AlB5N6 in R32 by PBE+D3(BJ) => orientationally averaged effective hole mass (harmonic average) 1.009 m_e
PtPdSe2S2, ultrathin sheet by GLLB-SC => orientationally averaged effective hole mass (harmonic average) 0.986 m_e